Computed values

YPO4, thin (100)-oriented layer, thickness ≈ 10 Å, Se substituted for the outermost O | r2SCAN | CBM depth below vacuum: 2.53 eV